Q: What does r2SCAN molecular dynamics give for the recoil ejection of MoF from the surface of initially clean Mo(110) with 3.6 F atoms added per nm² (kick along the outward normal to the group MoF as a whole with ligands that it shared with its neighbours, which has 10 Mo-Mo and 2 F-Mo bonds to the surface and whose Mo lies 1.43 Å below the highest atom, 0.84 nm² cell at 0 K) (remark: not checked against measurements)?
A: The outward kinetic energy left to the MoF once it has escaped (estimated after a recoil of 9.093 eV) is 0.08 eV and the outward kinetic energy left to the MoF once it has escaped (estimated after a recoil of 12.73 eV) is 3.86 eV.